| Formula | Case | Functional | Remark | Result |
|---|---|---|---|---|
| methylated amorphous SiO2 (a model of SiOCH), with 2.8 Si-CH3 and 1.4 OH per nm² | reaction APTES → C9H22NO3Si* + H* (by N-H scission, opening one of the surface's Si-O bonds; APTES = (3-aminopropyl)triethoxysilane), 1.45 nm² cell, gas at 10 Pa | transition-state theory on r²SCAN+rVV10 | this method missed its lab check on sticking probabilities; one patch of a glass that a learned potential made; the product can fall back, so it assumes a further step that takes 1 s; the slab may have a lower form; with estimated vibrations | log10 of the net rate per site in s⁻¹, ignoring competing reactions (150 °C) -8.3; log10 of the net rate per site in s⁻¹, ignoring competing reactions (250 °C) -10.3; log10 of the net rate per site in s⁻¹, ignoring competing reactions (350 °C) -11.6; log10 of the net rate per site in s⁻¹, ignoring competing reactions (450 °C) -12.6 |
| amorphous Si3N4 surface with 4.3 NH2 nm⁻² and 4.3 NH nm⁻² | reaction N-H* + Hf(NMe2)4 → N-Hf(NMe2)3* + HNMe2 (Hf(NMe2)4 = tetrakis(dimethylamido)hafnium) at a full inhibitor layer of pivalic acid (bound by tBuCOOH + NH2* → C5H9O2* + NH3; 3.4 per nm²), less one molecule per cell,, 1.16 nm² cell, gas at 10 Pa | transition-state theory on optB88-vdW//r²SCAN+rVV10 | not checked against measurements; its edge-sharing tetrahedra may be unusually reactive; one patch of a glass that a learned potential made; the slab has a lower form; with estimated vibrations | log10 of the net rate per site in s⁻¹, ignoring competing reactions (150 °C) -25.3; log10 of the net rate per site in s⁻¹, ignoring competing reactions (250 °C) -21.7; log10 of the net rate per site in s⁻¹, ignoring competing reactions (350 °C) -19.3 |